Calculated properties

[r²SCAN] LaCoGa2 (#63): electrons per atom (filled shells, La 5d) = 2.2, band centre from the Fermi level (filled shells, La 5d) = -2.68 eV, electrons per atom (filled shells, La 4f) = 0.2, band centre from the Fermi level (filled shells, La 4f) = -1.52 eV, electrons per atom (filled shells, Co 3d) = 8.0, band centre from the Fermi level (filled shells, Co 3d) = -1.55 eV
[r²SCAN] CaSbF5 (#57): electrons per atom (filled shells, Sb 5s) = 1.7, band centre from the valence band top (filled shells, Sb 5s) = -4.86 eV, electrons per atom (filled shells, Sb 5p) = 1.2, band centre from the valence band top (filled shells, Sb 5p) = -3.66 eV, electrons per atom (filled shells, F 2p) = 5.7, band centre from the valence band top (filled shells, F 2p) = -3.13 eV
[r²SCAN] NpNiAsN (P4/nmm): electrons per atom (filled shells, As 4s) = 1.6, band centre from the Fermi level (filled shells, As 4s) = -11.85 eV, electrons per atom (filled shells, As 4p) = 3.6, band centre from the Fermi level (filled shells, As 4p) = -4.05 eV, electrons per atom (filled shells, N 2p) = 3.6, band centre from the Fermi level (filled shells, N 2p) = -3.62 eV
[r²SCAN] La2CuZn4Ga3 (P-4m2): electrons per atom (filled shells, Zn 3d) = 9.9, band centre from the Fermi level (filled shells, Zn 3d) = -7.38 eV, electrons per atom (filled shells, Ga 4s) = 1.4, band centre from the Fermi level (filled shells, Ga 4s) = -6.45 eV, electrons per atom (filled shells, Ga 4p) = 2.9, band centre from the Fermi level (filled shells, Ga 4p) = -2.37 eV
[r²SCAN] Rb2AgBrF8 (Immm): electrons per atom (filled shells, Rb 4p) = 6.0, band centre from the valence band top (filled shells, Rb 4p) = -7.92 eV, electrons per atom (filled shells, Ag 4d) = 8.9, band centre from the valence band top (filled shells, Ag 4d) = -3.72 eV, electrons per atom (filled shells, Br 4p) = 3.3, band centre from the valence band top (filled shells, Br 4p) = -3.75 eV
[r²SCAN] CrPd6Bi (#123): electrons per atom (filled shells, Bi 6p) = 2.9, band centre from the Fermi level (filled shells, Bi 6p) = -4.60 eV
[r2SCAN+rVV10] K4NaCe3S8 (#166): electrons per atom (filled shells, K 3p) = 6.0, band centre from the Fermi level (filled shells, K 3p) = -13.69 eV, electrons per atom (filled shells, Ce 5d) = 2.0, electrons per atom (filled shells, Ce 4f) = 1.0, band centre from the Fermi level (filled shells, Ce 4f) = -1.24 eV, electrons per atom (filled shells, S 3p) = 4.8
[r2SCAN+rVV10] C14H15Cl2HgN3 (#2): electrons per atom (filled shells, C 2p) = 2.8, band centre from the valence band top (filled shells, C 2p) = -5.57 eV, electrons per atom (filled shells, Cl 3p) = 5.6, band centre from the valence band top (filled shells, Cl 3p) = -2.33 eV
[r²SCAN] Sc4Ni2InGe4 (#12): electrons per atom (filled shells, Sc 3d) = 1.9, band centre from the Fermi level (filled shells, Sc 3d) = -2.06 eV, electrons per atom (filled shells, Ni 3d) = 8.9, band centre from the Fermi level (filled shells, Ni 3d) = -2.10 eV, electrons per atom (filled shells, In 5s) = 1.1, band centre from the Fermi level (filled shells, In 5s) = -6.38 eV
[r²SCAN] ScPdSn (P-62m): electrons per atom (filled shells, Sc 3d) = 1.8, band centre from the Fermi level (filled shells, Sc 3d) = -1.81 eV, electrons per atom (filled shells, Pd 4d) = 9.3, band centre from the Fermi level (filled shells, Pd 4d) = -3.31 eV, electrons per atom (filled shells, Sn 5s) = 1.4, band centre from the Fermi level (filled shells, Sn 5s) = -7.95 eV
[r²SCAN] Zr5Sn3Ge (#193): electrons per atom (filled shells, Zr 4d) = 3.1, band centre from the Fermi level (filled shells, Zr 4d) = -1.78 eV, electrons per atom (filled shells, Sn 5s) = 1.3, band centre from the Fermi level (filled shells, Sn 5s) = -7.76 eV, electrons per atom (filled shells, Sn 5p) = 3.0, band centre from the Fermi level (filled shells, Sn 5p) = -2.58 eV
[r²SCAN] La3RhSn3Ge2 (#189): electrons per atom (filled shells, La 5d) = 2.2, band centre from the Fermi level (filled shells, La 5d) = -2.56 eV, electrons per atom (filled shells, La 4f) = 0.2, band centre from the Fermi level (filled shells, La 4f) = -1.77 eV, electrons per atom (filled shells, Rh 4d) = 8.4, band centre from the Fermi level (filled shells, Rh 4d) = -2.63 eV
[r²SCAN] BaIn11Sn (C2/m): electrons per atom (filled shells, Ba 5p) = 6.0, band centre from the Fermi level (filled shells, Ba 5p) = -14.47 eV, electrons per atom (filled shells, In 5s) = 1.3, band centre from the Fermi level (filled shells, In 5s) = -4.74 eV, electrons per atom (filled shells, In 5p) = 1.8, band centre from the Fermi level (filled shells, In 5p) = -3.44 eV
[r²SCAN] Ru2TiGe (#225): electrons per atom (filled shells, Ge 4p) = 2.8, band centre from the valence band top (filled shells, Ge 4p) = -5.18 eV
[r2SCAN+rVV10] C14H8Cl5O3PS (P-1): electrons per atom (filled shells, C 2p) = 2.7, band centre from the valence band top (filled shells, C 2p) = -5.06 eV, electrons per atom (filled shells, H 1s) = 0.7, band centre from the valence band top (filled shells, H 1s) = -5.82 eV, electrons per atom (filled shells, P 3p) = 1.4, band centre from the valence band top (filled shells, P 3p) = -6.46 eV
[r2SCAN+rVV10] K4GeSiSe6 (P1): electrons per atom (filled shells, Se 4p) = 4.8, band centre from the valence band top (filled shells, Se 4p) = -1.49 eV
[r²SCAN] Ba2Pd3CuGa4 (#115): electrons per atom (filled shells, Ba 5p) = 5.9, band centre from the Fermi level (filled shells, Ba 5p) = -13.38 eV, electrons per atom (filled shells, Pd 4d) = 9.4, band centre from the Fermi level (filled shells, Pd 4d) = -3.22 eV, electrons per atom (filled shells, Cu 3d) = 9.7, band centre from the Fermi level (filled shells, Cu 3d) = -3.10 eV
[r²SCAN] La3(SeO3)4F (P63mc): electrons per atom (filled shells, O 2p) = 4.8, band centre from the valence band top (filled shells, O 2p) = -2.11 eV, electrons per atom (filled shells, F 2p) = 5.5, band centre from the valence band top (filled shells, F 2p) = -3.41 eV
[r²SCAN] La2ScMg3 (#123): electrons per atom (filled shells, La 5d) = 2.8, band centre from the Fermi level (filled shells, La 5d) = -1.08 eV, electrons per atom (filled shells, La 4f) = 0.1, band centre from the Fermi level (filled shells, La 4f) = -0.63 eV, electrons per atom (filled shells, Sc 3d) = 2.0, band centre from the Fermi level (filled shells, Sc 3d) = -0.88 eV
[r2SCAN+rVV10] BiSnSe2I (#11): electrons per atom (filled shells, Bi 6s) = 2.0, band centre from the valence band top (filled shells, Bi 6s) = -10.23 eV, electrons per atom (filled shells, Bi 6p) = 2.3, electrons per atom (filled shells, Sn 5s) = 1.9, band centre from the valence band top (filled shells, Sn 5s) = -5.48 eV, electrons per atom (filled shells, Sn 5p) = 1.7
[r²SCAN] Cu2SbTe (#187): electrons per atom (filled shells, Te 5s) = 1.9, band centre from the Fermi level (filled shells, Te 5s) = -11.98 eV, electrons per atom (filled shells, Te 5p) = 4.4, band centre from the Fermi level (filled shells, Te 5p) = -3.91 eV
[r2SCAN+U] GdMnTeO6 (#15): electrons per atom (filled shells, Gd 5d) = 1.0, band centre from the valence band top (filled shells, Gd 5d) = -4.30 eV, electrons per atom (filled shells, Gd 4f) = 7.1, band centre from the valence band top (filled shells, Gd 4f) = -3.89 eV, electrons per atom (filled shells, Mn 3d) = 4.9, band centre from the valence band top (filled shells, Mn 3d) = -3.96 eV
[r²SCAN] NbFe5 (#216): electrons per atom (filled shells, Nb 4d) = 4.4, band centre from the Fermi level (filled shells, Nb 4d) = -2.84 eV, electrons per atom (filled shells, Fe 3d) = 6.7, band centre from the Fermi level (filled shells, Fe 3d) = -2.85 eV
[r²SCAN] NiRh2Zn (#123): electrons per atom (filled shells, Ni 3d) = 8.6, band centre from the Fermi level (filled shells, Ni 3d) = -2.17 eV, electrons per atom (filled shells, Rh 4d) = 8.5, band centre from the Fermi level (filled shells, Rh 4d) = -2.42 eV, electrons per atom (filled shells, Zn 3d) = 10, band centre from the Fermi level (filled shells, Zn 3d) = -6.83 eV
[r2SCAN+rVV10] FeTaTe4 (Pmn21): electrons per atom (filled shells, Te 5p) = 4.2, band centre from the Fermi level (filled shells, Te 5p) = -3.37 eV
[r²SCAN] WCrB (Pmma): electrons per atom (filled shells, W 5d) = 4.8, band centre from the Fermi level (filled shells, W 5d) = -3.72 eV, electrons per atom (filled shells, Cr 3d) = 5.2, band centre from the Fermi level (filled shells, Cr 3d) = -2.38 eV, electrons per atom (filled shells, B 2p) = 2.6, band centre from the Fermi level (filled shells, B 2p) = -4.65 eV
[r²SCAN] Bi2ScO6 (#150): electrons per atom (filled shells, Bi 6s) = 1.2, band centre from the Fermi level (filled shells, Bi 6s) = -9.36 eV, electrons per atom (filled shells, Bi 6p) = 1.1, band centre from the Fermi level (filled shells, Bi 6p) = -4.80 eV, electrons per atom (filled shells, Sc 3d) = 1.1, band centre from the Fermi level (filled shells, Sc 3d) = -3.40 eV
[r²SCAN] V5WMo4 (#123): electrons per atom (filled shells, V 3d) = 3.9, band centre from the Fermi level (filled shells, V 3d) = -1.60 eV, electrons per atom (filled shells, W 5d) = 5.0, band centre from the Fermi level (filled shells, W 5d) = -2.23 eV, electrons per atom (filled shells, Mo 4d) = 5.4, band centre from the Fermi level (filled shells, Mo 4d) = -2.13 eV
[r2SCAN+rVV10] Ni11Ge2Te4 (#99): electrons per atom (filled shells, Ni 3d) = 8.9, band centre from the Fermi level (filled shells, Ni 3d) = -2.13 eV, electrons per atom (filled shells, Ge 4s) = 1.5, band centre from the Fermi level (filled shells, Ge 4s) = -10.20 eV, electrons per atom (filled shells, Ge 4p) = 3.2, band centre from the Fermi level (filled shells, Ge 4p) = -5.00 eV
[r²SCAN] CsNa3Hg4F12 (#204): electrons per atom (filled shells, Cs 5p) = 6.0, band centre from the valence band top (filled shells, Cs 5p) = -5.84 eV, electrons per atom (filled shells, Hg 5d) = 9.9, band centre from the valence band top (filled shells, Hg 5d) = -4.15 eV, electrons per atom (filled shells, F 2p) = 5.7, band centre from the valence band top (filled shells, F 2p) = -2.58 eV
[r²SCAN] LuPt2Si2 (P4/nmm): electrons per atom (filled shells, Si 3p) = 2.9, band centre from the Fermi level (filled shells, Si 3p) = -4.62 eV
[r²SCAN] CaY5Pd6 (#71): electrons per atom (filled shells, Y 4d) = 2.0, band centre from the Fermi level (filled shells, Y 4d) = -2.42 eV, electrons per atom (filled shells, Pd 4d) = 9.3, band centre from the Fermi level (filled shells, Pd 4d) = -3.35 eV